GGA-PBE gives an indium dopant on an aluminum site (site 1 of 3) in Al2 O3 (R-3, no. 148) (sublattice concentration 1/16) (remark: doubtful: it includes the strain energy of another functional's geometry) a substitution energy of 5.05 eV.

GGA-PBE predicts that a silicon dopant on an aluminum site in Al1 Ga1 N1 P1 (R3m, no. 160) (sublattice concentration 1/7) has a substitution energy of 2.14 eV.

PET-OMat-S (machine-learned potential) gives a bismuth dopant on a germanium site (site 1 of 2) in ordered Sn0.25Ge0.75Se2 (P-4, no. 81) (sublattice concentration 1/6) a substitution energy of 0.92 eV.

PBE+D3(BJ) predicts that a mercury dopant on an aluminum site in Al1 In1 Mg1 O4 (R3m, no. 160) (sublattice concentration 1/4) (remark: doubtful: it includes the strain energy of another functional's geometry) has a substitution energy of 8.32 eV.

GGA-PBE predicts that a phosphorus dopant on an oxygen site (site 1 of 4) in Al1 O8 Sc1 Ta2 (Imm2, no. 44) (sublattice concentration 1/24) has a substitution energy of 8.38 eV.

LAK gives Ta substituting for Nb (site 2 of 3) in HfNb3Al2C2 (P3m1) (1 in 12) (remark: doubtful: it includes the strain energy of another functional's geometry) a substitution energy of 0.03 eV.

GGA-PBEsol predicts that a boron dopant on a silicon site in ordered Sn0.25Ge0.625Si0.125 (P3m1, no. 156) (sublattice concentration 1/4) (remark: doubtful) has a substitution energy of 0.77 eV.

SevenNet-l3i5 (machine-learned potential) gives W substituting for Nb in NbCo3 (P63/mmc) (1 in 6) a substitution energy of 0.15 eV.